Computed values

monoclinic Ni3CoFe (Cm, monoclinic)
functional: optB86b-vdW
calculated bandgap energy: 0.0 eV

SrLa4Pt4 (I4/m)
functional: SevenNet-l3i5 (machine-learned potential)
bulk modulus B: 47 GPa

cubic RhAgCaH6 (F-43m, cubic), neutral missing silver atom, pure-element reservoirs, 72-atom supercell
functional: AM05
remark: doubtful: it includes the strain energy of another functional's geometry
E_f: 1.8 eV

MoPd9Ag2 (P4/mmm)
functional: WC
density of states within about 0.4 eV of the Fermi energy: 0.987 states/eV per atom

tetragonal In5TiSc4(110) surface (P4/mmm, tetragonal), 8.8 Å thin film
functional: DFT (r2SCAN)
calculated bandgap energy: 0.0 eV

tetragonal CaKRbH4 (I4mm, tetragonal), neutral missing calcium atom, 35 atoms/cell
functional: DSH
calculated width of the largest electronic gap close to EF: 2.109 eV
net spin magnetic moment per cell: 2 Bohr magnetons
highest spin magnetic moment among all atomic sites: 0.325 Bohr magnetons

monoclinic IrRuY4 (C2/c, monoclinic), neutral missing yttrium atom (12-fold site), 24 atoms/cell
functional: DFT (r2SCAN)
density of states within about 0.4 eV of the Fermi energy: 0.697 states/eV per atom

monoclinic SrBaGe4Sb4 (P2/m, monoclinic)
functional: DFT (PBEsol)
cell volume per atom: 28 Å^3/atom